Simulation summary

* RbHC4O4Cl6 (C2/c): r2SCAN+rVV10 EFG Vzz (Rb) 3.67 ×10²¹ V/m², η of the EFG at Rb 0.50, magnitude of e²qQ/h at the Rb site 11.8 MHz, highest Rb NQR frequency 6.16 MHz, EFG Vzz (H) 0.34 ×10²¹ V/m², η of the EFG at H 0.85